DFT results

interstitial O in amorphous InGaZnO4 (cooled at 270 K/ps) (at a site where it rests at charge 0 as a peroxide ion, with O bonded to Ga at 1.95 Å, Zn at 2.02 Å, and O bonded to Zn at 1.95 Å, In at 2.15 Å) was studied in HSE06 (relaxed in HSE06) (remark: a learned potential made the glass; not checked against measurements, and a related check on crystals missed; the RPA puts such levels lower in energy; one site in one model), where its (0/2-) level's depth below the conduction band minimum equals 1.02 eV.